Simulation summary

We ran hybrid DFT (HSE06) on N on C's site with added H near the interface of SiO2 on 4H-SiC(11-20) (site 2.4 Å into 4H-SiC from slab interface 1) (remark: one site in one model; a metastable level; the passivant doesn't stay bonded at the defect; its depth differs with its charge; this method missed its lab check) and found that its transition level above valence band of 4H-SiC (+2/+1) is 0.77 eV.